First-principles data

formula  system  functional  remark  result
(32-52) TB in WC-structured WC  -  PBEsol with spin–orbit coupling + Landauer transport  the same calculation in r2SCAN missed its lab check on pure metals' clean boundaries  ASR (area-specific resistance) 5.75 fΩ m²; average reflection probability R 61.4 %; area-normalised Landauer conductance, G/A 0.1068 ×10¹⁵ S/m²
bare Al(111) surface  ordered monolayer of the amine C8H19N (R-NH2 → RNH2*, R = octyl), 4.84 molecules per nm², 1 per cell  optB88-vdW on rev-vdW-DF2 geometries  this kind of calculation missed its lab check; such changes were mostly too negative; noisy by about 0.05 eV; a thicker slab binds a little more weakly; its size may be too small, as electrons can leak through the layer  WF shift vs. uncoated substrate -2.65 eV
O-deficient orthorhombic Pca2_1 Hf0.5Zr0.5O2 with uncompensated vacancies on 1.56% of the O sites  (111) film at -2% biaxial strain, one quasi-random Hf16Zr16O63 cell, uniform polarization reversal through the tetragonal structure  HSE06 on r2SCAN+rVV10 geometries  not checked against measurements  energy barrier for polarization reversal 45.3 meV per formula unit
clean Co(0001) surface  Mo atom (in ClMoO2; bonded to 2 O and Cl, and to Co of the surface) of the adsorbed product of the step MoO2Cl2 → MoO2Cl* + Cl*, coverage 1.19 per nm²  RPBE ΔSCF on r2SCAN+rVV10 geometries  not checked against measurements; the product may have lower forms; less sure for a transition metal in a compound  EB(Mo 3d5/2) + Φ(adsorbate-free surface) − EB(Mo 3d5/2, Mo bonded to 2 O and 2 Cl in MoO2Cl2 gas) -5.13 eV